Computed values

Q: What does rev-vdW-DF2 give for selenium-site iodine (I$_{Se}$) (next to 3 Hf) in TiHf$_{3}$Se$_{6}$Te$_{2}$ [P2/m, no. 10] (substituted fraction x = 1/24) (remark: doubtful: it includes the strain energy of another functional's geometry)?
A: The ΔE$_{sub}$ is 0.19 eV.

Q: What does rVV10 give for boron-site carbon (C$_{B}$) (site 2 of 2) in BS$_{2}$ [P2$_{1}$/c, no. 14] (substituted fraction x = 1/8)?
A: The ΔE$_{sub}$ is 3.00 eV.

Q: What does MACE-MPA-0 (machine-learned potential) give for arsenic-site antimony (Sb$_{As}$) (site 4 of 4) in ordered AlP$_{0.5}$As$_{0.5}$ [P1, no. 1] (substituted fraction x = 1/8)?
A: The ΔE$_{sub}$ is 0.94 eV.

Q: What does HSE06 give for oxygen-site hydrogen (H$_{O}$) in LiNbO3-type TiMgO$_{3}$ [R3c, no. 161] (substituted fraction x = 1/24)?
A: The ΔE$_{sub}$ is 4.83 eV.

Task: estimate the LDA result for ruthenium-site sulfur (S$_{Ru}$) in FeSi-type RuSi [P2$_{1}$3, no. 198] (substituted fraction x = 1/16) (remark: doubtful: it includes the strain energy of another functional's geometry).
Answer: ΔE$_{sub}$ 2.89 eV

Q: What does HSE06 give for silicon-site carbon (C$_{Si}$) in Zn$_{2}$SiO$_{4}$ [I$\bar{4}$2d, no. 122] (substituted fraction x = 1/8)?
A: The ΔE$_{sub}$ is 5.92 eV.

Task: estimate the r2SCAN+SOC result for arsenic-site sulfur (S$_{As}$) (site 3 of 3) in In$_{8}$P$_{4}$As$_{3}$Sb [P3m1, no. 156] (substituted fraction x = 1/9) (remark: doubtful: it includes the strain energy of another functional's geometry).
Answer: ΔE$_{sub}$ 0.22 eV

Q: What does vdW-DF2 give for nitrogen-site oxygen (O$_{N}$) (site 3 of 4) in Ti$_{3}$Hf$_{3}$C$_{2}$N$_{4}$ [P4mm, no. 99] (substituted fraction x = 1/16) (remark: doubtful: it includes the strain energy of another functional's geometry)?
A: The ΔE$_{sub}$ is -2.19 eV.

Task: estimate the optB88-vdW result for germanium-site indium (In$_{Ge}$) (next to 1 Ge and 4 Rh) in Rh$_{3}$IrY$_{2}$Ge$_{4}$ [C222, no. 21] (substituted fraction x = 1/12) (remark: doubtful: it includes the strain energy of another functional's geometry).
Answer: ΔE$_{sub}$ 1.09 eV

Task: estimate the optPBE-vdW result for copper-site gold (Au$_{Cu}$) in GaCu$_{4}$La [F$\bar{4}$3m, no. 216] (substituted fraction x = 1/16).
Answer: ΔE$_{sub}$ -0.50 eV

Task: estimate the MACE-MPA-0 (machine-learned potential) result for Mn substituting for Ni (next to 6 Te) in Ni2SbTe3 [P-3m1] (1 in 12).
Answer: ΔE$_{sub}$ 0.25 eV

Task: estimate the PET-OMAD-S (machine-learned potential) result for Sc substituting for Sr in BaSr2S3 [Immm] (1 in 10).
Answer: ΔE$_{sub}$ 1.07 eV